DFT results

r2SCAN+rVV10//rev-vdW-DF2 run on Si-terminated MoSi2(10-11) slab (hexagonal bulk structure) with CH3C(CH)CH2 adsorbed (remark: the same calculation in rev-vdW-DF2 missed its lab check) finished: energy of formation from CH4(g) and H2(g) = 3.00 eV
PBE0-D3(BJ) run on gaseous [B(nPr)3]2 finished: electric dipole moment = 0.00 D, energy of the highest-lying occupied molecular orbital = -7.88 eV, calculated E_gap (HOMO-LUMO) = 7.60 eV, ZPVE = 1498.3 kJ mol⁻¹, molar entropy under standard conditions of pressure, 298 K = 786 J/(mol K), harmonic wavenumber of the strongest infrared band = 3111 cm-1
rev-vdW-DF2 run on AlHCl adsorbed on the Cu (111) facet (remark: this method missed its lab check) finished: energy of formation from Al(s) and HCl(g) = -1.70 eV
r²SCAN run on InGaZnO4 (amorphous, quench rate = 3 K/ps), O atom (bonded to 1 In and 4 Zn; 3.44 Å from the defect) at an O vacancy holding one H (charge +1; as H on metal; the missing O was bonded to 2 In and 1 Zn; nearest metals Zn at 1.8 Å, In at 2.1 Å, In at 2.1 Å, Ga at 3.3 Å and Zn at 3.5 Å) (remark: not checked against measurements; a learned potential made the glass; without the cell's charged background, about 0.2 eV higher per unit of positive charge; with the core hole its sign may differ) finished: initial-state contribution to the O 1s binding energy shift from the average over O atoms in the defect-free film = 0.42 eV, initial-state chemical shift of the O 1s XPS binding energy from the same atom's defect-free value = 0.19 eV
transition-state theory on optB88-vdW//r2SCAN+rVV10 run on a-SiO2 with a surface OH coverage of 4.1 per nm², reaction O-[C3H9Si]* + MoOCl4 → O-MoOCl3* + [C3H9Si]Cl at a full inhibitor layer of (dimethylamino)trimethylsilane (bound by SiMe3(NMe2) + H* → SiC3H9* + C2H7N; 2.8 per nm²), less one molecule per cell,, at a gas pressure of 10 Pa, in a 1.45 nm² simulation cell (remark: not checked against measurements; from a constrained structure, not a true saddle; one patch of a glass that a learned potential made; the slab has a lower form; with estimated vibrations) finished: lg(k/s⁻¹) for the reaction starting from the adsorbed state, 400 °C = -2.0
r2SCAN+rVV10 run on antipolar orthorhombic (Pbca) ZrO2 with Ga on 12.5% of the cation sites and Ta on 12.5% of the cation sites, stress-free, one quasi-random Zr24Ga4Ta4O64 cell finished: average Bader charge of Ga = 2.02 e, average Bader charge of Zr = 2.69 e, average Bader charge of Ta = 3.03 e, average Bader charge of O = -1.32 e
CCSD(T)//ωB97X-D3(BJ) run on dissociative ionization channel Fe(allyl)(g) + e⁻ → Fe(g) + allyl⁺(g) + 2 e⁻ (remark: not checked against measurements; a ground state's spin is unsure) finished: reaction threshold energy from thermochemistry at 0 K = 9.42 eV
HSE06+rVV10 on r2SCAN+rVV10 geometries run on one K atom on free-standing monolayer h-BN with a four-atom hole (one N and its three neighbours) whose 6 rim atoms are replaced by O (remark: the same calculation in r2SCAN+rVV10 missed its lab check) finished: −ΔE_ads at the most stable site, relative to the free atom = 0.97 eV, transition-state energy for penetration relative to the free atom = -0.82 eV, energy of the most strongly bound site measured from the adatom state on the pristine sheet = -0.78 eV, energy of the penetration transition state referenced to the adatom on the pristine sheet = -0.63 eV
transition-state theory on ωB97M-V//r2SCAN+rVV10 run on amorphous Si3N4 with 4.3 NH2 and 4.3 NH per nm², reaction [C2H2N3]* + HfCp(NMe2)3 → NMe2* + [C2H2N3]Hf(C5H5)(NMe2)2 (HfCp(NMe2)3 = (cyclopentadienyl)tris(dimethylamido)hafnium) at a full inhibitor layer of 1,2,4-triazole (bound by triazole + NH2* → C2H2N3* + NH3; 3.4 per nm²), less one molecule per cell,, 1.16 nm² cell, gas at 10 Pa (remark: not checked against measurements; a lower path may exist; its edge-sharing tetrahedra may be unusually reactive; one patch of a glass that a learned potential made; the slab has a lower form; with estimated vibrations) finished: log10 of the net rate per site in s⁻¹ at 150 °C, for this reaction in the absence of competing ones = -16.5, log10 of the net rate per site in s⁻¹ at 250 °C, for this reaction in the absence of competing ones = -14.4, log10 of the net rate per site in s⁻¹ at 350 °C, for this reaction in the absence of competing ones = -13.0
binary-encounter-Bethe (BEB) theory on Hartree-Fock orbitals with an ωB97M-V threshold run on gaseous MoMe(CO), name: carbonyl(methyl)molybdenum (remark: not checked against measurements; Hartree-Fock's electronic state may differ from DFT's) finished: σ_ion (total, electron impact, 50 eV) = 10.9 Å², σ_ion (total, electron impact, 70 eV) = 11.4 Å², σ_ion (total, electron impact, 100 eV) = 11.1 Å², σ_ion (total, electron impact, 200 eV) = 8.89 Å², σ_ion (total, electron impact, 500 eV) = 5.27 Å², σ_ion (total, electron impact, 1000 eV) = 3.22 Å²
r2SCAN ΔSCF on r2SCAN+rVV10 geometries run on clean (-111) face of ZrO2 in the monoclinic phase, N atom (bonded to 2 C and Si, and to Zr of the surface) of intact adsorbed SiMe3(NMe2), at a coverage of 0.75/nm² (remark: its lab check passed, but had no case like this) finished: N 1s BE (vs. E_vac of the adsorbate-free surface, one-point calibration to experiment) = 404.21 eV
HSE06 on r2SCAN+rVV10 geometries run on tetragonal (P42/nmc) Hf0.5Zr0.5O2 with N on 6.25% of the anion sites and compensating vacancies on 3.12% of the O sites, stress-free, one quasi-random Hf16Zr16O58N4 cell (remark: not checked against measurements) finished: E_HOMO − E_HOMO(polar Pca2_1 phase), anion-aligned = 0.01 eV, conduction band minimum relative to that of the polar Pca21 phase (aligned at the anions) = 0.26 eV